Calculated properties

[transition-state theory on ωB97M-V//PBE0-D3(BJ)] gas-phase reaction In(NMe2)3 + H2O → In(NMe2)2(OH) + HNMe2 (remark: not checked against measurements; the saddle lies below the separated products; the reactants first form a complex; the barrier from the reactants' complex may be much higher; at the collision or kT/h limit): log10(k_obs/s⁻¹) under pseudo-first-order conditions, 100 Pa co-reactant, 200 °C = 7.0
[transition-state theory on CCSD(T)//PBE0-D3(BJ)] gas-phase reaction Sn(Me-amd)2 + H2O → Sn(OH)(Me-amd) + HMe-amd, Me-amd: N,N'-dimethylacetamidinato (remark: not checked against measurements; the saddle lies below the separated products; the reactants first form a complex; the barrier from the reactants' complex may be much higher): log10(k_obs/s⁻¹) under pseudo-first-order conditions, 100 Pa co-reactant, 400 °C = 2.9